First-principles data

At the HSE06 on r2SCAN geometries level, an In atom (bonded to 6 O; 3.45 Å from the defect) at interstitial H (charge +1; as a hydroxyl; nearest metals In at 2.4 Å, In at 2.6 Å, In at 2.8 Å, In at 2.9 Å and In at 3.4 Å) in non-crystalline In–Ga–Zn oxide with [In]:[Ga]:[Zn] = 3:1:2 (remark: such values missed their lab check, which had only other elements; a learned potential made the glass) shows a quadrupole coupling C_Q of ¹¹⁵In of 212 MHz.
At the r2SCAN with HSE06 band edges level, As_Ge in alpha-quartz germanium(IV) oxide [P3₁21] (remark: this method missed its lab check) shows a highest stable charge of 1 e and a lowest stable charge of -1 e.
According to hybrid DFT (HSE06), a C dangling bond (backed by three C, a C on a Si site of the top layer) with added OH near the interface of SiO2 on the polar faces of 4H-SiC (model 4) (1.1 Å into the 4H-SiC from interface 1, the Si face, (0001), of 4H-SiC against SiO2) (remark: one site in one model; the site was built around H, so may be tight; a lower structure may be missing; not checked against measurements) has a binding energy (positive if bound) relative to a free OH radical (charge 0 before and after) of 3.68 eV, a binding energy (positive if bound) relative to a free OH radical (Fermi level at the VBM of 4H-SiC) of 2.21 eV, a binding energy (positive if bound) relative to a free OH radical (Fermi level at mid-gap of 4H-SiC) of 3.68 eV and a binding energy (positive if bound) relative to a free OH radical (Fermi level at the CBM of 4H-SiC) of 3.68 eV.
At the r2SCAN+rVV10 level, a freestanding (100)-oriented tetragonal ZrO₂ (P42/nmc) thin film with a thickness of 8 cation layers (Miller indices referred to a 3.6 × 3.6 × 5.2 Å cell, clean surface) (remark: not checked against measurements; the film left that phase as it relaxed, and what it became depends on the search) shows a mean cation Bader charge in cation layer 1 (counted from the surface, mean of both faces) of 2.62 e, a mean cation Bader charge in cation layer 2 (counted from the surface, mean of both faces) of 2.64 e, a mean cation Bader charge in cation layer 3 (counted from the surface, mean of both faces) of 2.66 e and a mean cation Bader charge in cation layer 4 (counted from the surface, mean of both faces) of 2.67 e.
According to a collision-limit estimate on ωB97M-V//PBE0-D3(BJ), the gas-phase reaction GaMeF2 → GaF2 + Me (remark: not checked against measurements) has a log10 of an upper bound on the high-pressure rate constant in s⁻¹ (200 °C) of -18.2, a log10 of an upper bound on the high-pressure rate constant in s⁻¹ (300 °C) of -11.9 and a log10 of an upper bound on the high-pressure rate constant in s⁻¹ (400 °C) of -7.5.
At the rev-vdW-DF2//r2SCAN+rVV10 level, MeOH adsorbed on hydroxylated monoclinic HfO2(001), with 7.6 bridging OH per nm² (coverage 0.95 per nm², intact) (remark: not checked against measurements) shows an adsorption energy (negative if bound) of -0.99 eV.
According to HSE06 on r2SCAN+rVV10 geometries, an α-In2Se3-type monolayer of Ga2Se3 (at -4% biaxial strain, relaxed from a polar start, fourfold metal below and sixfold above) (remark: not checked against measurements) has a valence band maximum relative to the vacuum above (at 0.23 of the way from Γ to M) of -6.235 eV and a conduction band minimum relative to the vacuum above (at M) of -4.550 eV.
According to r2SCAN+rVV10, As_N in hexagonal boron nitride has a distance from the As atom to its nearest neighbour, B (charge +1) of 1.92 Å, a displacement of the As atom from the lattice site (charge +1) of 1.13 Å, a distance from the As atom to its nearest neighbour, B (charge 0) of 1.90 Å, a displacement of the As atom from the lattice site (charge 0) of 1.06 Å, a distance from the As atom to its nearest neighbour, B (charge -1) of 1.93 Å and a displacement of the As atom from the lattice site (charge -1) of 1.20 Å.
At the DFT (r2SCAN) level, an O atom (bonded to 1 In and 3 Zn; to 2 In and 2 Zn without the defect; 2.71 Å from the defect) at interstitial H (charge +1; as a hydroxyl; nearest metals Zn at 2.3 Å, Ga at 2.4 Å, Zn at 2.8 Å, Zn at 2.9 Å and Zn at 3.1 Å) in amorphous InGaZnO4 of low density (5.53 g/cm³) (remark: such values missed their lab check; a learned potential made the glass; the sign means little, as η is near 1) shows a quadrupole coupling C_Q of ¹⁷O of 3.07 MHz and a field-gradient asymmetry η of 0.95.
According to CCSD(T)//ωB97X-D3(BJ), the reaction HfCl₃(NH₃)(g) + e⁻ → HfCl₃⁻(g) + NH₃⁺(g) + e⁻ (remark: not checked against measurements) has a thermochemical threshold energy at 0 K of 9.69 eV.
According to transition-state theory on rev-vdW-DF2//r2SCAN+rVV10, the reaction PH2C(CH3)3(g) → PHC(CH3)3* + H* (dissociative adsorption) at the two atoms of one dimer (bare Ge and bare Ge) on 2×1-reconstructed Ge(001), otherwise H-terminated (in-plane supercell area 2.56 nm²) (remark: r2SCAN+rVV10 missed its lab check on barriers) has a log10 of the rate constant of crossing the barrier in s⁻¹ (from the adsorbed state, 300 °C) of 6.2, a log10 of the rate constant of crossing the barrier in s⁻¹ (from the adsorbed state, 400 °C) of 7.2 and a log10 of the rate constant of crossing the barrier in s⁻¹ (from the adsorbed state, 500 °C) of 7.9.
At the PBE0-D3(BJ)//ωB97X-D3(BJ) level, the gas-phase reaction e + TeF₆ → TeF₅ + F⁺ + 2e (remark: not checked against measurements) shows a thermochemical threshold energy at 0 K of 21.45 eV.